First-principles data

Li5ReO6 in C2/m, Mo on Re's site; HSE06; transition level above valence band (+3/+1): 1.06 eV; transition level below conduction band (+3/+1): 2.54 eV; transition level above valence band (+1/-1): 1.42 eV; transition level below conduction band (+1/-1): 2.18 eV
NbZnAl in Imma, No. 74, (011) surface plane, top layer Zn2Al, then Nb and, on the other side, top layer Nb, then Al; r2SCAN; mean surface energy: 2.01 J/m²; mean tensile surface stress averaged over directions: 2.0 N/m
Bi2O2Te0.875Se0.125 in I4/mmm, No. 139, random solid solution; r2SCAN; formation energy: -0.96 eV/atom
Zn2GaO2N in Cmc2_1, No. 36, Tm_Zn, in equilibrium with the phases into which the crystal would decompose; r2SCAN with HSE06 band edges; formation energy with Fermi level at valence band top (charge +1): -0.70 eV; formation energy with Fermi level at valence band top (charge 0): 1.91 eV
Ce2Pt2In in P4/mbm, No. 127, (201) surface plane, top layer Pt, then Ce; r2SCAN; tensile surface stress averaged over directions: 0.9 N/m
SrCa2Ag2Al7 in R-3m, No. 166, (0001) surface plane, top layer a half-occupied layer of Al, then Ca; r2SCAN; surface energy: 1.01 J/m2
ordered Mg0.25Cd0.75O in P-43m, No. 215, (100) surface plane, top layer a half-occupied layer of Cd, then 2 O, from the bulk band edges; HSE06; ionization energy: 5.90 eV
Sr8Fe3N8 in C2/m, No. 12, (010) surface plane, top layer Sr8Fe3N8, then Sr8Fe3N8; r2SCAN; work function: 2.57 eV